Task: estimate the r2SCAN+rVV10 result for the etch step (*N)2(*NH)SiCl + HCl(g) + H2O(g) → (*N)2SiCl2···*NH2 + H2O(g) (HCl adding across the Si-N back bond (to *NH), with H2O as the proton's relay) on β-Si3N4(0001) (Cl: 6.0 nm⁻², NH: 6.0 nm⁻²) (1.50 nm² cell).
Answer: dipole moment change Δμz per cell (z pointing out of the surface, after minus before the step, any volatile product removed) -0.25 e Å